DFT results

According to DD-RSH-CAM, the Bi(Se) defect in Zn7MgSe8 (space group F-43m, cubic) (ordered alloy, 16e site, CN = 4 (Zn), mean bond 2.47 Å) (remark: this method missed its lab check on levels) has a zero phonon line (hole capture at charge -1) of 1.67 eV, a relaxation energy (hole capture at charge -1) of 0.39 eV, a mean phonon energy (hole capture at charge -1) of 23 meV, a lower bound on the Huang Rhys factor (hole capture at charge -1) of 16.8, a classical barrier to nonradiative capture (hole capture at charge -1) of 1.06 eV and an emission peak if radiative (hole capture at charge -1) of 1.28 eV. According to r2SCAN+rVV10 with HSE06 band edges, the Mo(Ga) defect in AlGaSb2 (space group P-4m2, tetragonal) (ordered phase of the alloy) has a zero phonon line (hole capture at charge 0) of 0.65 eV, a relaxation energy (hole capture at charge 0) of 0.14 eV, a mean phonon energy (hole capture at charge 0) of 18 meV, a lower bound on the Huang Rhys factor (hole capture at charge 0) of 8.2, a classical barrier to nonradiative capture (hole capture at charge 0) of 0.44 eV and an emission width at 300 K (hole capture at charge 0) of 0.21 eV. According to DFT-HSE06, the Pb(Zn) defect in Zn4SeS3 (space group P-43m, cubic) (ordered phase of the alloy) has a zero phonon line (electron capture at charge +1) of 2.01 eV, a relaxation energy (electron capture at charge +1) of 0.43 eV, a mean phonon energy (electron capture at charge +1) of 33 meV, a lower bound on the Huang Rhys factor (electron capture at charge +1) of 13.0, a classical barrier to nonradiative capture (electron capture at charge +1) of 1.48 eV and an emission peak if radiative (electron capture at charge +1) of 1.59 eV. According to r2SCAN with HSE06 band edges + a polaron self-interaction correction, the Gd(Si) defect in hafnon (HfSiO4) (remark: a charge may not be stable; this method missed its lab check on levels) has a zero phonon line (electron capture at charge 0) of 4.93 eV, a relaxation energy (electron capture at charge 0) of 1.45 eV, a mean phonon energy (electron capture at charge 0) of 85 meV, a lower bound on the Huang Rhys factor (electron capture at charge 0) of 17.1, a classical barrier to nonradiative capture (electron capture at charge 0) of 2.08 eV and an emission width at 300 K (electron capture at charge 0) of 0.86 eV. At the r2SCAN with HSE06 band edges level, the Bi(Hf) defect in ZrHfO4 (space group P2_1, monoclinic) (ordered phase of the alloy) (remark: this method missed its lab check on levels) shows a zero phonon line (electron capture at charge +1) of 3.73 eV, a relaxation energy (electron capture at charge +1) of 0.97 eV, a mean phonon energy (electron capture at charge +1) of 75 meV, a lower bound on the Huang Rhys factor (electron capture at charge +1) of 12.9, a classical barrier to nonradiative capture (electron capture at charge +1) of 1.96 eV and an emission width at 300 K (electron capture at charge +1) of 0.67 eV. At the DFT-HSE06 level, the Sn(Se) defect in ZnMgSe2 (space group P-4m2, tetragonal) (ordered phase of the alloy) shows a zero phonon line (electron capture at charge +1) of 1.62 eV, a relaxation energy (electron capture at charge +1) of 0.61 eV, a mean phonon energy (electron capture at charge +1) of 22 meV, a lower bound on the Huang Rhys factor (electron capture at charge +1) of 27.7, a classical barrier to nonradiative capture (electron capture at charge +1) of 0.42 eV and an emission peak if radiative (electron capture at charge +1) of 1.01 eV. According to r2SCAN+rVV10 with HSE06 band edges, the Pt(Al) defect in Al4Sb3As (space group P-43m, cubic) (ordered phase of the alloy) has a zero phonon line (hole capture at charge -1) of 0.83 eV, a relaxation energy (hole capture at charge -1) of 0.12 eV, a mean phonon energy (hole capture at charge -1) of 24 meV, a lower bound on the Huang Rhys factor (hole capture at charge -1) of 5.1, a classical barrier to nonradiative capture (hole capture at charge -1) of 1.00 eV and an emission width at 300 K (hole capture at charge -1) of 0.19 eV. At the DD-RSH-CAM level, the Ga(Ge) defect in Ge4SeS3 (space group P-1, triclinic) (ordered-alloy cell, site 2i, S coordination number 3, mean interatomic distance to these S atoms 2.44 Å) (remark: a charge may not be stable; this method missed its lab check on levels) shows a zero phonon line (electron capture at charge 0) of 1.00 eV, a relaxation energy (electron capture at charge 0) of 0.39 eV, a mean phonon energy (electron capture at charge 0) of 26 meV, a lower bound on the Huang Rhys factor (electron capture at charge 0) of 14.8, a classical barrier to nonradiative capture (electron capture at charge 0) of 0.24 eV and an emission peak if radiative (electron capture at charge 0) of 0.61 eV. According to r2SCAN with HSE06 band edges, Rh on Al's site in Al8SbAs7 (space group F-43m) (an ordered alloy, on the 16e site with 3 As + 1 Sb neighbours at a mean 2.49 Å) has a zero phonon line (electron capture at charge +1) of 1.01 eV, a relaxation energy (electron capture at charge +1) of 0.20 eV, a mean phonon energy (electron capture at charge +1) of 27 meV, a lower bound on the Huang Rhys factor (electron capture at charge +1) of 7.6, a classical barrier to nonradiative capture (electron capture at charge +1) of 0.79 eV and an emission width at 300 K (electron capture at charge +1) of 0.25 eV. At the DD-RSH-CAM level, Ag on Al's site in GaAl7N8 (space group Cm) (an ordered alloy, on the 2a site with 4 N neighbours at a mean 1.90 Å) shows a zero phonon line (electron capture at charge -1) of 3.11 eV, a relaxation energy (electron capture at charge -1) of 0.64 eV, a mean phonon energy (electron capture at charge -1) of 77 meV, a lower bound on the Huang Rhys factor (electron capture at charge -1) of 8.3, a classical barrier to nonradiative capture (electron capture at charge -1) of 2.40 eV and an emission peak if radiative (electron capture at charge -1) of 2.47 eV. At the r2SCAN with HSE06 band edges level, the Ru(Ga) defect in Al3GaP4 (space group P-43m, cubic) (ordered phase of the alloy) shows a zero phonon line (electron capture at charge +1) of 1.18 eV, a relaxation energy (electron capture at charge +1) of 0.21 eV, a mean phonon energy (electron capture at charge +1) of 38 meV, a lower bound on the Huang Rhys factor (electron capture at charge +1) of 5.4, a classical barrier to nonradiative capture (electron capture at charge +1) of 1.13 eV and an emission width at 300 K (electron capture at charge +1) of 0.26 eV. According to DFT-HSE06, the B(Se) defect in Zn3MgSe4 (space group P-43m, cubic) (ordered phase of the alloy) has a zero phonon line (electron capture at charge 0) of 1.33 eV, a relaxation energy (electron capture at charge 0) of 0.56 eV, a mean phonon energy (electron capture at charge 0) of 32 meV, a lower bound on the Huang Rhys factor (electron capture at charge 0) of 17.6, a classical barrier to nonradiative capture (electron capture at charge 0) of 0.26 eV and an emission peak if radiative (electron capture at charge 0) of 0.77 eV. According to r2SCAN with HSE06 band edges, the Pt(Ta) defect in ferroelectric TaLiO3 has a zero phonon line (electron capture at charge 0) of 3.63 eV, a relaxation energy (electron capture at charge 0) of 0.72 eV, a mean phonon energy (electron capture at charge 0) of 82 meV, a lower bound on the Huang Rhys factor (electron capture at charge 0) of 8.8, a classical barrier to nonradiative capture (electron capture at charge 0) of 2.92 eV and an emission width at 300 K (electron capture at charge 0) of 0.60 eV. According to DFT-HSE06, the Pt(Pb) defect in tetragonal TiPbO3 (space group P4mm, tetragonal) has a zero phonon line (electron capture at charge +1) of 2.89 eV, a relaxation energy (electron capture at charge +1) of 0.98 eV, a mean phonon energy (electron capture at charge +1) of 71 meV, a lower bound on the Huang Rhys factor (electron capture at charge +1) of 13.9, a classical barrier to nonradiative capture (electron capture at charge +1) of 0.93 eV and an emission peak if radiative (electron capture at charge +1) of 1.91 eV. At the r2SCAN+rVV10 with HSE06 band edges level, Gd on Mo's site in 2H-MoSe2 (space group P63/mmc) (remark: the carriers may be the host's own; this method missed its lab check on levels) shows a zero phonon line (electron capture at charge 0) of 1.05 eV, a relaxation energy (electron capture at charge 0) of 0.02 eV and an emission width at 300 K (electron capture at charge 0) of 0.08 eV. At the DD-RSH-CAM level, Ta on Al's site in InAl3As4 (space group P-43m) (an ordered alloy) shows a zero phonon line (electron capture at charge +1) of 1.22 eV, a relaxation energy (electron capture at charge +1) of 0.12 eV, a mean phonon energy (electron capture at charge +1) of 30 meV, a lower bound on the Huang Rhys factor (electron capture at charge +1) of 3.9, a classical barrier to nonradiative capture (electron capture at charge +1) of 2.52 eV and an emission peak if radiative (electron capture at charge +1) of 1.10 eV. According to r2SCAN+rVV10 with HSE06 band edges, the Pt(Mo) defect in hexagonal MoTe2 has a zero phonon line (electron capture at charge +1) of 0.70 eV, a relaxation energy (electron capture at charge +1) of 0.15 eV, a mean phonon energy (electron capture at charge +1) of 14 meV, a lower bound on the Huang Rhys factor (electron capture at charge +1) of 10.5, a classical barrier to nonradiative capture (electron capture at charge +1) of 0.52 eV and an emission width at 300 K (electron capture at charge +1) of 0.21 eV. According to DD-RSH-CAM, the Li(In) defect in Al3InP4 (space group P-43m, cubic) (ordered phase of the alloy) has a zero phonon line (electron capture at charge -1) of 1.56 eV, a relaxation energy (electron capture at charge -1) of 0.43 eV, a mean phonon energy (electron capture at charge -1) of 38 meV, a lower bound on the Huang Rhys factor (electron capture at charge -1) of 11.4, a classical barrier to nonradiative capture (electron capture at charge -1) of 0.75 eV and an emission peak if radiative (electron capture at charge -1) of 1.13 eV. According to DFT-HSE06, the Co(i) defect in AlInP2 (space group P-4m2, tetragonal) (remark: a lower state may be missing; this method missed its lab check on levels) has a zero phonon line (hole capture at charge 0) of 1.90 eV, a relaxation energy (hole capture at charge 0) of 0.29 eV, a mean phonon energy (hole capture at charge 0) of 30 meV, a lower bound on the Huang Rhys factor (hole capture at charge 0) of 9.5, a classical barrier to nonradiative capture (hole capture at charge 0) of 2.25 eV and an emission peak if radiative (hole capture at charge 0) of 1.61 eV. At the DFT-HSE06 level, the Ge(Te) defect in CdTe shows a zero phonon line (electron capture at charge 0) of 0.84 eV. According to DFT-HSE06, the Au(Y) defect in rhombohedral YOF (remark: a charge may not be stable) has a zero phonon line (electron capture at charge -1) of 3.53 eV, a relaxation energy (electron capture at charge -1) of 1.76 eV, a mean phonon energy (electron capture at charge -1) of 56 meV, a lower bound on the Huang Rhys factor (electron capture at charge -1) of 31.6, a classical barrier to nonradiative capture (electron capture at charge -1) of 0.44 eV and an emission peak if radiative (electron capture at charge -1) of 1.76 eV. According to DD-RSH-CAM, the Ru(i) defect in rutile MgF2 (remark: a lower state may be missing; this method missed its lab check on levels) has a zero phonon line (electron capture at charge +3) of 7.81 eV, a relaxation energy (electron capture at charge +3) of 1.87 eV, an emission peak if radiative (electron capture at charge +3) of 5.94 eV and an emission width at 300 K (electron capture at charge +3) of 0.86 eV. According to DFT-HSE06, the Ce(Y) defect in Al3YN4 (space group Cm, monoclinic) (ordered phase of the alloy) (remark: not checked against measurements) has a zero phonon line (hole capture at charge 0) of 2.28 eV, a relaxation energy (hole capture at charge 0) of 0.59 eV, a mean phonon energy (hole capture at charge 0) of 86 meV, a lower bound on the Huang Rhys factor (hole capture at charge 0) of 6.8, a classical barrier to nonradiative capture (hole capture at charge 0) of 1.22 eV and an emission peak if radiative (hole capture at charge 0) of 1.69 eV. At the r2SCAN with HSE06 band edges + a polaron self-interaction correction level, K on Zn's site in MgZnO2 (space group Pmc21) (an ordered alloy) (remark: this method missed its lab check on levels) shows a zero phonon line (electron capture at charge 0) of 2.40 eV, a relaxation energy (electron capture at charge 0) of 0.88 eV, a mean phonon energy (electron capture at charge 0) of 54 meV, a lower bound on the Huang Rhys factor (electron capture at charge 0) of 16.4, a classical barrier to nonradiative capture (electron capture at charge 0) of 0.65 eV and an emission width at 300 K (electron capture at charge 0) of 0.58 eV. At the DFT-HSE06 level, the Ca(B) defect in cubic BAs (remark: not checked against measurements) shows a zero phonon line (electron capture at charge 0) of 1.12 eV, a relaxation energy (electron capture at charge 0) of 0.27 eV, a mean phonon energy (electron capture at charge 0) of 32 meV, a classical barrier to nonradiative capture (electron capture at charge 0) of 0.66 eV, an emission peak if radiative (electron capture at charge 0) of 0.85 eV and an emission width at 300 K (electron capture at charge 0) of 0.30 eV. According to DD-RSH-CAM, the Ir(Mo) defect in rhombohedral MoS2 has a zero phonon line (hole capture at charge -1) of 0.79 eV, a relaxation energy (hole capture at charge -1) of 0.29 eV, a mean phonon energy (hole capture at charge -1) of 16 meV, a classical barrier to nonradiative capture (hole capture at charge -1) of 0.22 eV, an emission peak if radiative (hole capture at charge -1) of 0.51 eV and an emission width at 300 K (hole capture at charge -1) of 0.29 eV. At the r2SCAN+rVV10 with HSE06 band edges level, the Pt(Cd) defect in greenockite (CdS) shows a zero phonon line (electron capture at charge +1) of 1.34 eV, a relaxation energy (electron capture at charge +1) of 0.36 eV, a mean phonon energy (electron capture at charge +1) of 27 meV, a lower bound on the Huang Rhys factor (electron capture at charge +1) of 13.2, a classical barrier to nonradiative capture (electron capture at charge +1) of 0.68 eV and an emission width at 300 K (electron capture at charge +1) of 0.34 eV. According to DD-RSH-CAM, the Ce(Al) defect in Al7BN8 (space group Cm, monoclinic) (atomically ordered alloy, substitution at the 4b Wyckoff site, 4 neighbouring N atoms, average site–N distance 1.90 Å) (remark: not checked against measurements) has a zero phonon line (hole capture at charge 0) of 3.27 eV, a relaxation energy (hole capture at charge 0) of 1.26 eV, a mean phonon energy (hole capture at charge 0) of 72 meV, a classical barrier to nonradiative capture (hole capture at charge 0) of 0.80 eV, an emission peak if radiative (hole capture at charge 0) of 2.01 eV and an emission width at 300 K (hole capture at charge 0) of 0.76 eV. According to r2SCAN with HSE06 band edges, the N(O) defect in rhombohedral TiBaO3 (remark: a charge may not be stable; this method missed its lab check on levels) has a zero phonon line (electron capture at charge 0) of 2.29 eV, a relaxation energy (electron capture at charge 0) of 1.11 eV, a mean phonon energy (electron capture at charge 0) of 57 meV, a lower bound on the Huang Rhys factor (electron capture at charge 0) of 19.4, a classical barrier to nonradiative capture (electron capture at charge 0) of 0.32 eV and an emission width at 300 K (electron capture at charge 0) of 0.66 eV. At the DFT-HSE06 level, the Au(Ga) defect in AlGa3P4 (space group P-43m, cubic) (ordered phase of the alloy) shows a zero phonon line (hole capture at charge -2) of 1.19 eV, a relaxation energy (hole capture at charge -2) of 0.19 eV, a mean phonon energy (hole capture at charge -2) of 31 meV, a lower bound on the Huang Rhys factor (hole capture at charge -2) of 6.3, a classical barrier to nonradiative capture (hole capture at charge -2) of 1.28 eV and an emission peak if radiative (hole capture at charge -2) of 1.00 eV.